crystal, space group, system, theory, remark, result
MoO2Br2* + B* → MoO2Br* + BBr* on Mo(110), -, -, harmonic transition-state theory on RPBE//rev-vdW-DF2, -, "log10 of the forward rate constant in s⁻¹ at 200 °C, per site at unit coverages 1.7; log10 of the forward rate constant in s⁻¹ at 300 °C, per site at unit coverages 3.6; log10 of the forward rate constant in s⁻¹ at 400 °C, per site at unit coverages 5.0; lg(k_rev/s⁻¹) at 300 °C, site-normalised, unit coverages 6.8"
TaC, Fm-3m, interstitial Mn, r2SCAN, not checked against measurements, E_sol(Mn) vs. bulk Mn 6.13 eV
"dissociative electron ionisation of an isolated SiF2Cl2 molecule into SiFCl2⁺, atomic fluorine and 2 outgoing electrons", -, -, PBE0-D3(BJ)//ωB97X-D3(BJ), not checked against measurements, thermodynamic threshold energy at 0 K 14.74 eV
amorphous hydrogenated silicon-rich nitride (SiN:H) with 13 atomic percent hydrogen (simulation cell Si52N56H16), -, one H2O molecule, transition-state theory on PBE0-D3(BJ) on r2SCAN+rVV10 geometries, "not checked against measurements; the glass is a bond-switching model; for the intact gas, which may also react with the glass; may be too low, as a cell with no path isn't counted; uncertain by an order of magnitude or more; a real film may be far more permeable", "log10 of the permeability in mol/(m s Pa) (dilute gas, 200 °C, median from one cell) -61.4; log10 of the permeability in mol/(m s Pa) (dilute gas, 400 °C, median from one cell) -48.1"
α-quartz SiO2, P3221, "Te on O's site, charge 0", r2SCAN, such values missed their lab check, "O 1s initial-state CLS (binding-energy scale, perfect-crystal reference) of one atom at a distance of 3.4 Å from the defect centre 0.00 eV; O 1s initial-state CLS (binding-energy scale, perfect-crystal reference) of one atom at a distance of 3.5 Å from the defect centre 0.19 eV; O 1s initial-state CLS (binding-energy scale, perfect-crystal reference) of one atom at a distance of 3.8 Å from the defect centre 0.19 eV; O 1s initial-state CLS (binding-energy scale, perfect-crystal reference) of one atom at a distance of 4.9 Å from the defect centre -0.16 eV; O 1s initial-state CLS (binding-energy scale, perfect-crystal reference) of one atom at a distance of 5.4 Å from the defect centre -0.13 eV"
bromellite (BeO), -, "zinc-for-beryllium substitution, neutral, defect concentration 1 × 10²⁰ cm⁻³", HSE06 (partly with r2SCAN force constants) + T-matrix and Boltzmann transport, the same calculation in r2SCAN missed its lab check, ⟨τph-def⁻¹⟩ at 3 THz (IFC perturbation only) 0.36 ns⁻¹; ⟨τph-def⁻¹⟩ at 4 THz (IFC perturbation only) 1.3 ns⁻¹; ⟨τph-def⁻¹⟩ at 6 THz (IFC perturbation only) 11 ns⁻¹; ⟨τph-def⁻¹⟩ at 8 THz (IFC perturbation only) 83 ns⁻¹; ⟨τph-def⁻¹⟩ at 12 THz (IFC perturbation only) 71 ns⁻¹; ⟨τph-def⁻¹⟩ at 16 THz (IFC perturbation only) 45 ns⁻¹
gaseous MoI2, -, name: molybdenum diiodide, B2GP-PLYP-D3(BJ)//ωB97X-D3(BJ), "not checked against measurements; probably a little low, as the bonds to iodine come out too short", EA_vert 2.10 eV; E(neutral) − E(anion) at the anion's equilibrium geometry 2.85 eV
the reaction Ti(CH3)(NH3)Cl3* → Ti(NH3)Cl3* + CH3* on N/Ti-terminated TiN(100), -, -, harmonic transition-state theory on rev-vdW-DF2, this method missed its lab check on barriers, "log10 kf(200 °C) in s⁻¹ -0.7; log10 kf(300 °C) in s⁻¹ 1.7; log10 kf(400 °C) in s⁻¹ 3.4; lg(k_rev/s⁻¹) at 300 °C, site-normalised, unit coverages 6.6"
missing N atom near the interface of a Si3N4 film on Si(001), -, "a-Si3N4 side, 4.3 Å from interface 2, site with 3 Si nearest neighbors", HSE06, one site in one model, "total spin magnetic moment (q = 0) 1 Bohr magnetons; shortest Si···Si separation across the vacancy, charge state 0 2.56 Å; highest Hirshfeld atomic spin density, on Si, q = 0 0.47 Bohr magnetons"
P-for-Si substitution at the (011) twin boundary of C54-TiSi2, -, "3.53 solute atoms per nm², with a the shortest axis and c the longest", r2SCAN, the solute's site lies off the boundary plane, minimum P–Si separation 2.46 Å; minimum P–Ti separation 2.50 Å; Bader charge qB of the P impurity -1.18 e; dilation normal to the GB plane relative to the clean GB -0.03 Å
"Pca2₁ Hf0.5Zr0.5O2 with 6.25% Al on cation sites, compensated by vacancies on 1.56% of O sites", -, "in-plane lattice fixed to the polar phase's (001) plane at -1% biaxial strain, most stable orientation of this phase, one Hf15Zr15Al2O63 special quasirandom structure", HSE06 on r2SCAN+rVV10 geometries, not checked against measurements, calculated E_gap (counting any defect levels) 5.2 eV
L12 Al3Lu, Pm-3m, -, r2SCAN + Boltzmann transport with electron-phonon scattering, this method missed its lab check on Hall coefficients for a constant mean free path, ordinary Hall coefficient for ωcτ ≪ 1 at 295 K (RH < 0 for electrons) -2.06 ×10⁻¹⁰ m³/C; Hall mobility limited by electron-phonon scattering at T = 295 K 30 cm²/(V s)
CH2CNC(ads) → CH2C(ads) + CN(ads) on Co(0001), -, -, rev-vdW-DF2, this method missed its lab check, transition-state energy relative to the adsorbed reactant 0.32 eV
bixbyite In2O3, -, "nickel-for-indium substitution, indium site having 6 oxygen neighbours, mean distance 2.18 Å, excess of spin-up over spin-down worth 1 μB at charge 0 and 2 μB at charge -1", DD-r2SCAN + one-dimensional multiphonon theory with HSE06 coupling, "such values missed their lab check badly, and real capture can be far faster", "direct multiphonon-emission cross section for conduction-band electron capture at 300 K, q = 0 6.6e-17 cm²"
zinc-blende InAs, F-43m, "Al on In's site, with the pure elements as reservoirs", HSE06, not checked against measurements, defect formation energy at mid-gap -0.48 eV; thermodynamically stable charge state at EF = E_VBM + Eg/2 0.00 e; formation energy E_f of the defect with charge 0 for a Fermi level at the top of the valence band -0.48 eV
amorphous InGaZnO4, -, "O atom (bonded to 1 In and 2 Ga; 2.50 Å from the defect) at an O vacancy (charge 0; the missing O was bonded to 1 In and 2 Ga; nearest metals Ga at 1.9 Å, In at 2.2 Å, Ga at 3.0 Å, In at 3.0 Å and Zn at 3.5 Å)", LAK on r2SCAN geometries, such values missed their lab check; a learned potential made the glass; includes a lasting rearrangement of the glass, ¹⁷O quadrupolar coupling constant C_Q 4.78 MHz